At the r²SCAN level, tetragonal ZnAgRu (No. 129) shows an electrons per atom (filled shells, Ru 4d) of 7.4, a band centre from the Fermi level (filled shells, Ru 4d) of -2.88 eV, an electrons per atom (filled shells, Ag 4d) of 9.9, a band centre from the Fermi level (filled shells, Ag 4d) of -5.05 eV, an electrons per atom (filled shells, Zn 3d) of 10 and a band centre from the Fermi level (filled shells, Zn 3d) of -7.43 eV.